Calculated properties

formula  symmetry  case  theory  remark  result
HfSnPt2S8  P2/m  +2% biaxial strain in the (001) plane  LDA  -  density of electronic states g(E) within roughly 0.4 eV on either side of the Fermi level 0.208 states/eV per atom
Sn2In2Te5  P-3m1, trigonal  P-3m1 atomic arrangement with 0% mixed pairs  HSE06  -  density of electronic states g(E) within roughly 0.4 eV on either side of the Fermi level 0.313 states/eV per atom
TaVIr10  Imm2, orthorhombic  +2.4% biaxial strain parallel to (001)  GGA-PBEsol  -  density of electronic states g(E) within roughly 0.4 eV on either side of the Fermi level 0.909 states/eV per atom; strain-induced change in total energy 32.16 meV/atom; direction-averaged in-plane stress σ_ip (positive for tension) 14.49 GPa
Zr5VC6  C2/m, monoclinic  under biaxial strain of -2.25% in the (001) plane, other dimensions fixed  GGA-PBEsol  -  density of electronic states g(E) within roughly 0.4 eV on either side of the Fermi level 0.271 states/eV per atom; strain-induced change in total energy 24.87 meV/atom; direction-averaged in-plane stress σ_ip (positive for tension) -14.72 GPa
Sn3SSe3Te2  P3m1, trigonal  P3m1 atomic arrangement with 0% mixed pairs  PBEsol+D3(BJ)  -  density of electronic states g(E) within roughly 0.4 eV on either side of the Fermi level 0.265 states/eV per atom
CrPd12Zn3  P4/mmm  -  GGA-PBEsol  -  density of electronic states g(E) within roughly 0.4 eV on either side of the Fermi level 0.987 states/eV per atom; spin polarization ratio near the Fermi energy 13.76 %; modulus of rigidity (Hill average) 54.87 GPa; polycrystalline Young's modulus (Hill) 149.8 GPa; stiffness matrix element C11 226.8 GPa; stiffness matrix element C12 165.8 GPa
Co3Ni3Ge2Si4  Pm, monoclinic  shear strain of +1.12% between the [100] and [010] directions  GGA-PBEsol  -  density of electronic states g(E) within roughly 0.4 eV on either side of the Fermi level 0.535 states/eV per atom; strain-induced change in total energy 0.551 meV/atom; shear stress σ_s 1.356 GPa
La9Ni2Sn3  P-3m1, trigonal  -  r²SCAN  -  density of electronic states g(E) within roughly 0.4 eV on either side of the Fermi level 0.988 states/eV per atom
Sc3P2Bi  P63/mmc, hexagonal  -  HSE06  doubtful: the average over energy may be far from the value at the Fermi level itself, and can even change the other way  density of electronic states g(E) within roughly 0.4 eV on either side of the Fermi level 0.295 states/eV per atom
Ge5Si8C  R3m  -1% biaxial strain in the (0001) plane  r²SCAN  -  density of electronic states g(E) within roughly 0.4 eV on either side of the Fermi level 0.056 states/eV per atom; strain-induced change in total energy 2.744 meV/atom; direction-averaged in-plane stress σ_ip (positive for tension) -2.235 GPa
Ba3FeNb2O9  P-3m1, trigonal  -  AM05  -  density of electronic states g(E) within roughly 0.4 eV on either side of the Fermi level 0.190 states/eV per atom; spin polarization ratio near the Fermi energy -99.40 %; maximum atom-resolved spin moment 3.603 Bohr magnetons
ordered InAs0.5P0.5  P4/mmm, tetragonal  -  GGA-PBEsol  -  density of electronic states g(E) within roughly 0.4 eV on either side of the Fermi level 0.450 states/eV per atom; energy relative to the P4/nmm ordering 5.488 meV/atom